Calculated properties

Compound	Symmetry	Theory	Result
Ni$_2$Pt	Immm	r²SCAN	ρλ along the worst axis 6.60 ×10⁻¹⁶ Ω m²; transport spin polarization P$_t$ 21 %
Rh$_6$In$_2$Sn$_3$B$_2$	P$\bar{6}$2m	r²SCAN	ρλ along the worst axis 25.3 ×10⁻¹⁶ Ω m²
Cu$_4$AuGa	Pmmn	r²SCAN	ρλ along the worst axis 9.43 ×10⁻¹⁶ Ω m²
Y$_6$IrAs$_2$	P$\bar{6}$2m	r²SCAN+rVV10	ρλ along the worst axis 81.4 ×10⁻¹⁶ Ω m²; transport spin polarization P$_t$ 40 %
Sc$_2$PTe	P6$_3$/mmc	r²SCAN	ρλ along the worst axis 218 ×10⁻¹⁶ Ω m²
Ca$_3$Au$_2$Bi$_2$	Cmmm	r²SCAN+rVV10	ρλ along the worst axis 33.8 ×10⁻¹⁶ Ω m²
Ba4TeSeI2	P2/m	r²SCAN+rVV10	ρλ along the worst axis 33.7 ×10⁻¹⁶ Ω m²
MnGa$_4$Al	I4/mcm	r²SCAN	ρλ along the worst axis 25.3 ×10⁻¹⁶ Ω m²